r²SCAN predicts that an O atom (bonded to 1 In, 1 Ga and 2 Zn at 1.85 to 2.25 Å) in amorphous InGaZnO4 (defect-free, quenched sample 5) (remark: such values missed their lab check; a learned potential made the glass) has a ¹⁷O quadrupole coupling C_Q (eQV_zz/h) of -2.50 MHz and an EFG tensor asymmetry of 0.75.